Calculated properties

Crystal	Space group	Theory	Result
RuSc6Te2	#189	PBE	volume 22.2 Å³ per atom
KTeO3	#146	r2SCAN+rVV10	formation energy -1.41 eV per atom